According to PET-MAD-S 1.6 (machine-learned potential), MgGeO3 (C2/m) has a bulk modulus of 129 GPa. In the lab, MgGeO3 (ilmenite, R-3) shows a bulk modulus of 195 GPa (diamond-anvil powder XRD).
At the DFT-PBEsol level, Hg2SeTe (Pmc21, #26) (at the lattice parameters of Cd2SeTe) shows a mean distance to the nearest neighbour of 2.684 Å and a mean distance from the Hg site to its 4 nearest neighbours of 2.724 Å.
According to HSE06+D3(BJ), HfTiS6 (Pm, #6) has a volume of 18.5 Å³/atom.
At the DFT-r2SCAN level, Mg3CdTe4 (P-43m, #215) (under 4 GPa) (remark: without LO-TO splitting) shows a highest zone-center phonon frequency of 301 cm-1.
According to PET-OMat-S (machine-learned potential), LaZn2GaAl (Imm2) has a formation energy of -0.49 eV/atom.
According to optB88-vdW, Rb2CaSnO4 (P2/m) has a volume of 16.2 Å³/atom.
According to DFT-PBEsol, Mn2Fe7 (P-31m, #162) (remark: not the ground state; doubtful) has a bulk modulus of 319 GPa.
According to DFT-HSE06, Al3NAs2 (I-4m2, #119) has a theoretical smallest direct gap of 0.993 eV.
At the PET-MAD-S 1.6 (machine-learned potential) level, NaLuPoTe (R3m, #160) (superlattice, 1/1 stacking) shows a bulk modulus of 31 GPa.
According to DFT-PBEsol, MgScCu2 (Fm-3m, #225) (+2% equibiaxial strain in (111)) has a density of states within about 0.2 eV of the Fermi level of 0.701 states/eV per atom, a mean Fermi velocity of 4.804 10⁵ m/s, an energy relative to the unstrained cell of 7.091 meV/atom and a mean in-plane stress, positive in tension of 3.445 GPa.
At the PET-OMat-S (machine-learned potential) level, CaAuInGa (C2/m, #12) (under 1.5 GPa) (remark: without LO-TO splitting) shows a highest zone-center phonon frequency of 193 cm-1.
At the DFT-HSE06 level, Mg3PtPd2 (P4/mmm, #123) shows a volume of 15.7 Å³/atom.
At the DFT-r2SCAN level, Li2LaAgI6 (P-3m1, #164) (remark: doubtful) shows a hole mass (harmonic mean over directions) of 2.174 m_e.
At the optB88-vdW level, YTi3 (P63/mmc) (on the lattice of YZr3) shows a density of states within about 0.2 eV of the Fermi level of 1.837 states/eV per atom.
At the DFT-HSE06 level, Nb10SnPb (C2/m, #12) shows a density of states within about 0.4 eV of the Fermi level of 0.618 states/eV per atom and a highest zone-centre vibration of the computed cell of 245.9 cm⁻¹.
At the DFT-PBEsol level, Cs2AuF (R-3m, #166) shows a bulk modulus of 16 GPa.